Calculated properties

Calculations on the reaction O-H* + Si(OMe)4 → O-Si(OMe)3* + MeOH (first ligand exchange) on hydroxylated α-Al2O3(0001), with 15.3 bridging OH per nm² (in-plane supercell area of 1.37 nm²) with rev-vdW-DF2//r2SCAN+rVV10 (remark: not checked against measurements) yield an E(pre-reaction complex) − E(surface) − E(gas-phase reactant) of -0.76 eV, a reaction energy after byproduct desorption, relative to the separated reactants of -0.43 eV, an overall reaction energy at the most favourable site found (isolated reactants → isolated products) of -0.61 eV, an E(adsorbed products before desorption) − E(separated reactants) of -1.14 eV and a desorption energy of the gaseous byproduct of 0.71 eV.
With RPBE//r2SCAN+rVV10, we obtain for the ligand transfer F* + Sn(acac)2 → acac* + SnF(acac), which hands acac to a top In atom (originally bonded to 3 O and 3 F) on F-terminated bixbyite In2O3(111) (3.4 F nm⁻²) (surface area of 1.78 nm² per cell) (remark: not checked against measurements; the reagent may bind far more strongly at the surface's O) an E_ads of the reactant prior to reaction (more negative = stronger binding) of 0.69 eV.
With HSE06-D3(BJ)//r2SCAN+rVV10 with a ωB97M-V cluster correction, we obtain for the etch step (*C)2(*CF)CF + HF(g) → (*C)(*CF)CF2 + *CH (HF breaking the C-C back bond) on C(100)-(2×1):F diamond with one F per dimer C (simulation cell of 1.01 nm²) (remark: not checked against measurements) an E_ads = E(surface + reactant) − E(surface) − E(reactant) of -0.06 eV and a ΔE (separated reactants → product) of 4.90 eV.
With rev-vdW-DF2//r2SCAN+rVV10, we obtain for the reaction O-H* + SiCl4 → O-SiCl3* + HCl (first ligand exchange) on hydroxylated monoclinic HfO2(-111), with 2.3 terminal OH, 2.3 bridging OH and 2.3 H2O per nm² (1.31 nm² cell) (remark: not checked against measurements; includes a rearrangement of the surface; other bonds change too; that state lies past the path's highest saddle) an E(pre-reaction complex) − E(surface) − E(gas-phase reactant) of -1.11 eV.
Calculations on the reaction SnCl2(g) + H* → SnHCl2* (insertion in a surface bond) at a surface Ge atom on Ge(001)-(2×1):H (A = 2.56 nm² per surface cell) with rev-vdW-DF2//r2SCAN+rVV10 (remark: not checked against measurements) yield an adsorption energy before reaction, E(adsorbed) − E(separated) of -0.65 eV and a reaction energy ΔE, separated reactants → product of -0.43 eV.
With rev-vdW-DF2//r2SCAN+rVV10, we obtain for the ligand transfer F* + B(CH3)3 → CH3* + BF(CH3)2, which hands CH3 to a top Al atom (originally bonded to 5 F) on α-AlF3 (11-20) surface (surface area of 1.39 nm² per cell) (remark: not checked against measurements) an E_ads of the reactant prior to reaction (more negative = stronger binding) of -0.51 eV, a reaction energy ΔE = E(separated products) − E(separated reactants) of 0.18 eV, an energy of reaction from the isolated reactants to the adsorbed products, without desorption of -0.35 eV and a desorption energy of the product molecule of 0.53 eV.
Calculations on the ligand transfer F* + PCl3 → Cl* + PFCl2, which hands Cl to a top Si atom (originally bonded to 3 O and 1 F) on (101) surface of α-cristobalite SiO2 with 4.9 F/nm² (surface area of 1.63 nm² per cell) with rev-vdW-DF2//r2SCAN+rVV10 (remark: not checked against measurements) yield an E_ads of the reactant prior to reaction (more negative = stronger binding) of -0.28 eV, a reaction energy ΔE = E(separated products) − E(separated reactants) of 0.23 eV, an energy of reaction from the isolated reactants to the adsorbed products, without desorption of 0.05 eV and a desorption energy of the product molecule of 0.18 eV.
Calculations on the ligand transfer F* + AlCl(CH3)2 → Cl* + AlF(CH3)2, which hands Cl to a top Zr atom (originally bonded to 5 F and 3 O; already with 2 Cl in place of as many F) on fluorinated (-111)-oriented slab of monoclinic ZrO2 with 18.0 × 10¹⁴ fluorine atoms per cm² (surface area of 1.33 nm² per cell) with ωB97M-V//r2SCAN+rVV10 (remark: not checked against measurements; the starting surface has a lower form; the surface is metastable, as it has a lower form) yield an E_ads of the reactant prior to reaction (more negative = stronger binding) of -1.50 eV and an energy of reaction from the isolated reactants to the adsorbed products, without desorption of -1.04 eV.
Calculations on the reaction O-H* + Ga(NMe2)3 → O-Ga(NMe2)2* + HNMe2 (first ligand exchange) on hydroxylated wurtzite ZnO(0001) with 5.6×10¹⁴ cm⁻² bridging OH groups (A = 1.08 nm² per surface cell) with r2SCAN+rVV10 (remark: not checked against measurements; a more strongly bound state lies off this path; the polar slab has an unscreened field) yield an adsorption energy before reaction, E(adsorbed) − E(separated) of -2.66 eV.
Calculations on the etch step F2(g) → 2 F (together on a further Si), with the surface's Ge-Si and Si-F parted, and Ge-F formed (the first reaction of F2 near the Ge-Si back bond of (*Si)GeF3; once the site has reacted with 2 F2) on Si0.5Ge0.5(100)-(2×1), with one F on each dimer atom (near the site: one Si atom starts bonded to Si at 2.35, Si at 2.37, Si at 2.37, Ge at 2.38 Å, 1.22 nm² cell) with rev-vdW-DF2//r2SCAN+rVV10 (remark: not checked against measurements; one random arrangement of the alloy) yield an E_ads of the reactant prior to reaction (more negative = stronger binding) of -0.10 eV and a ΔE_rxn (separated reactants → product) of -6.51 eV.
Calculations on the etch step (*Si)(*SiF)2SiF + F2(g) → (*Si)(*SiF)SiF2 + *SiF2 (F2 breaking the Si-Si chain bond) on F-Si(110) surface with each top Si atom singly terminated (simulation cell of 1.25 nm²) with rev-vdW-DF2//r2SCAN+rVV10 (remark: not checked against measurements) yield an E_ads = E(surface + reactant) − E(surface) − E(reactant) of -0.10 eV.
With HSE06-D3(BJ)//r2SCAN+rVV10, we obtain for the reaction O-Ti(NMe2)3* + H2O → O-Ti(NMe2)2(OH)* + HNMe2 (co-reactant's ligand exchange; following O-H* + Ti(NMe2)4 → O-Ti(NMe2)3* + HNMe2; the grafted Ti is bonded to two O and one OH of the surface) on amorphous Ta2O5 with an areal OH density of 4.7 groups/nm² (A = 1.27 nm² per surface cell) (remark: not checked against measurements; one patch of a glass that a learned potential made) an adsorption energy before reaction, E(adsorbed) − E(separated) of -0.84 eV and a reaction energy from separated reactants to separated products, best site found of -1.26 eV.
With RPBE//r2SCAN+rVV10, we obtain for the etch step (*NH)2(*O)SiF + HF(g) → (*NH)(*O)SiF2 + *NH2 (HF breaking the Si-N back bond, with a neighbouring group of the surface as the proton's relay) on amorphous Si2N2O with 1.7 NH2, 3.4 OH and 3.4 NH per nm² (at a site where one Si atom starts bonded to F at 1.59, O at 1.64, N at 1.69, N at 1.71 Å, 1.18 nm² cell) (remark: not checked against measurements; one patch of a glass that a learned potential made; one site of one small amorphous model; the surface is metastable, as it has a lower form) an E_ads of the reactant prior to reaction (more negative = stronger binding) of -0.55 eV.
With RPBE//r2SCAN+rVV10, we obtain for the reaction N-ZrCl2(NH2)* + NH3 → N-ZrCl(NH2)2* + HCl (co-reactant's ligand exchange; following N-H* + ZrCl4 → N-ZrCl3* + HCl and then N-ZrCl3* + NH3 → N-ZrCl2(NH2)* + HCl; the grafted Zr is bonded to one N and three NH2 of the surface) on (0001)-oriented beta-Si3N4 with surface concentrations of 6.0 NH2/nm2 and 6.0 NH/nm2 (in-plane supercell area of 1.50 nm²) (remark: not checked against measurements) an E(pre-reaction complex) − E(surface) − E(gas-phase reactant) of -0.24 eV, a reaction energy after byproduct desorption, relative to the separated reactants of 1.27 eV, an E(adsorbed products before desorption) − E(separated reactants) of -0.05 eV and a desorption energy of the gaseous byproduct of 1.32 eV.
Calculations on the reaction O-H* + Sn(iPr)(NMe2)3 → O-Sn(iPr)(NMe2)2* + HNMe2 (first ligand exchange) on hydroxylated β-Ga2O3(010), with 5.8 terminal OH and 5.8 bridging OH per nm² (1.37 nm² cell) with rev-vdW-DF2//r2SCAN+rVV10 (remark: not checked against measurements) yield an adsorption energy before reaction, E(adsorbed) − E(separated) of -1.27 eV, a net reaction energy including product desorption, from separated reactants to separated products of -1.24 eV, a reaction energy from separated reactants to separated products, best site found of -1.08 eV, an energy of reaction from isolated reactants to adsorbed products, before any product desorbs of -1.57 eV and a desorption energy E_des (gaseous product) of 0.33 eV.
With r2SCAN+rVV10, we obtain for the reaction AlEt3 → AlEt2* + Et* (dissociative adsorption) on bare TiN(100) (1.16 nm² cell) (remark: not checked against measurements) an adsorption energy before reaction, E(adsorbed) − E(separated) of -2.30 eV, a reaction energy ΔE, separated reactants → product of -1.02 eV and an E_rxn at the most stable site found (product vs. separated reactants) of -1.37 eV.
Calculations on the etch step *GaCl + HCl(g) → *GaCl-Cl + H (on 1 P), where Cl is shared with Ga (HCl splitting its H-Cl bond; once the site has reacted with 1 HCl) on bare GaP(110) (1.25 nm² cell) with RPBE//r2SCAN+rVV10 (remark: not checked against measurements) yield an E_ads of the reactant prior to reaction (more negative = stronger binding) of -0.17 eV and a ΔE_rxn (separated reactants → product) of -0.20 eV.
Calculations on the reaction AsH3(g) + CH3* → AsH2* + CH4(g) (exchange with a surface group; the molecule's H atom bonds to the surface group's C atom, and the rest of the molecule stays on the surface) at a surface In atom on otherwise clean (110)-oriented InP surface (H bonded to a neighbouring P, A = 1.47 nm² per cell) with r2SCAN+rVV10 (remark: not checked against measurements) yield an adsorption energy before reaction, E(adsorbed) − E(separated) of -0.70 eV, a net reaction energy including product desorption, from separated reactants to separated products of -1.12 eV, an energy of reaction from isolated reactants to adsorbed products, before any product desorbs of -1.38 eV and a desorption energy E_des (gaseous product) of 0.26 eV.
With r2SCAN+rVV10, we obtain for the reaction GeH4(g) + Cl* → GeH3* + HCl(g) (exchange with a surface group; the two bonds swap partners) at a surface Sn atom next to Ge on Ge(001)-(2×1):Cl (A = 2.56 nm² per surface cell) (remark: not checked against measurements) an adsorption energy before reaction, E(adsorbed) − E(separated) of -0.17 eV, a net reaction energy including product desorption, from separated reactants to separated products of 0.05 eV, an energy of reaction from isolated reactants to adsorbed products, before any product desorbs of -0.08 eV and a desorption energy E_des (gaseous product) of 0.12 eV.
Calculations on the reaction AlCH3(g) + H* → AlH(CH3)* (insertion in a surface bond) at a surface In atom on H-covered InN(0001) (H on three top atoms in four, 1.30 nm² cell) with rev-vdW-DF2//r2SCAN+rVV10 (remark: not checked against measurements; a carrier lies partly on the slab's underside) yield an adsorption energy before reaction, E(adsorbed) − E(separated) of -2.35 eV and a reaction energy ΔE, separated reactants → product of -2.30 eV.
With HSE06-D3(BJ)//r2SCAN+rVV10, we obtain for the reaction O-SiCl3* + H2O → O-SiCl2(OH)* + HCl (co-reactant's ligand exchange; following O-H* + SiCl4 → O-SiCl3* + HCl; the grafted Si is bonded to one O of the surface) on amorphous InGaZnO4 with 6.9 OH per nm² (1.16 nm² cell) (remark: not checked against measurements; one patch of a glass that a learned potential made) an adsorption energy before reaction, E(adsorbed) − E(separated) of -0.78 eV, a net reaction energy including product desorption, from separated reactants to separated products of -0.14 eV, a reaction energy from separated reactants to separated products, best site found of -0.42 eV, an energy of reaction from isolated reactants to adsorbed products, before any product desorbs of -0.46 eV and a desorption energy E_des (gaseous product) of 0.32 eV.
Calculations on the reaction SiCl2(g) + H* → SiHCl2* (insertion in a surface bond) at a surface Si atom on H-covered 3C-SiC(001) 2×1 surface (A = 1.52 nm² per surface cell) with ωB97M-V//r2SCAN+rVV10 (remark: not checked against measurements) yield an adsorption energy before reaction, E(adsorbed) − E(separated) of -0.43 eV and a reaction energy ΔE, separated reactants → product of -1.53 eV.
With HSE06-D3(BJ)//r2SCAN+rVV10, we obtain for the reaction Ge2H6(g) → GeH3* + GeH3* (dissociative adsorption) at the two atoms of one dimer (bare Si and bare Si) on otherwise hydrogen-covered Si0.75Ge0.25(001)-(2×1) surface (A = 2.41 nm² per surface cell) (remark: not checked against measurements; one random arrangement of the alloy) an adsorption energy before reaction, E(adsorbed) − E(separated) of -0.71 eV and an E_rxn at the most stable site found (product vs. separated reactants) of -2.87 eV.
With rev-vdW-DF2//r2SCAN+rVV10, we obtain for the etch step HF(g) → F (on 1 Ta) + H (on 1 C) (HF breaking its H-F bond) on adsorbate-free TaC(100) (surface area of 1.29 nm² per cell) (remark: not checked against measurements) an E_ads of the reactant prior to reaction (more negative = stronger binding) of -0.43 eV and a ΔE_rxn (separated reactants → product) of -1.19 eV.